Computed values

An In atom (with a share of the trapped electrons; neighbours O at 2.05, 2.10 and 2.15 Å; nearest metal In at 2.81 Å; 3.07 Å from the defect) at interstitial H (charge -1; as a hydroxyl; nearest metals In at 2.6 Å, In at 2.6 Å, Ga at 2.7 Å, Zn at 2.8 Å and In at 3.1 Å) in amorphous In-Ga-Zn-O (In:Ga:Zn = 3:1:2) was studied in r2SCAN (remark: not checked against measurements; a learned potential made the glass; it may ionize in a larger cell; metals trap two of the electrons, and in HSE06 such forms are almost never as stable as charge +1; without the cell's charged background, about 0.2 eV higher per unit of positive charge; with the core hole its sign may differ), where its initial-state In 1s binding-energy shift (relative to its element's mean in the defect-free film) equals 0.15 eV and its initial-state In 1s binding-energy shift (relative to the same atom without the defect) equals 0.38 eV.
Within r2SCAN, an In atom (bonded to 6 O; 2.66 Å from the defect) at an O vacancy (charge +2; the missing O was bonded to 4 In; nearest metals In at 2.0 Å, In at 2.4 Å, In at 2.5 Å, In at 2.7 Å and In at 3.2 Å) in In$_{2}$O$_{3}$ in the amorphous state (remark: not checked against measurements; a learned potential made the glass; includes a lasting rearrangement of the glass; without the cell's charged background, about 0.2 eV higher per unit of positive charge; with the core hole its sign may differ) is found to have an initial-state In 1s binding-energy shift (relative to its element's mean in the defect-free film) of 0.41 eV and an initial-state In 1s binding-energy shift (relative to the same atom without the defect) of 0.07 eV.
Within r2SCAN, an In atom (bonded to 6 O; 2.91 Å from the defect) at an O vacancy holding two H (charge +2; as one H on metal and a hydroxyl; the missing O was bonded to 1 In and 2 Ga; nearest metals Ga at 1.8 Å, Ga at 1.9 Å, In at 2.4 Å, Ga at 3.4 Å and In at 3.8 Å) in amorphous In-Ga oxide (In:Ga = 1:1) (remark: not checked against measurements; a learned potential made the glass; without the cell's charged background, about 0.2 eV higher per unit of positive charge; with the core hole its sign may differ) is found to have an initial-state In 1s binding-energy shift (relative to its element's mean in the defect-free film) of 0.17 eV and an initial-state In 1s binding-energy shift (relative to the same atom without the defect) of 0.13 eV.
Within r2SCAN, an In atom (bonded to 5 O; 3.69 Å from the defect) at interstitial H (charge +1; as a hydroxyl; nearest metals In at 2.6 Å, In at 2.7 Å, In at 2.7 Å, Zn at 2.7 Å and Zn at 3.6 Å) in amorphous InGaZnO4 of low density (5.24 g/cm³) (remark: not checked against measurements; a learned potential made the glass; without the cell's charged background, about 0.2 eV higher per unit of positive charge; with the core hole its sign may differ) is found to have an initial-state In 1s binding-energy shift (relative to its element's mean in the defect-free film) of 0.39 eV and an initial-state In 1s binding-energy shift (relative to the same atom without the defect) of 0.02 eV.